DFT results

According to r²SCAN, SrLa₄O₆ (strontium lanthanum oxide) [#12] has a volume of 18.4 Å³ per atom.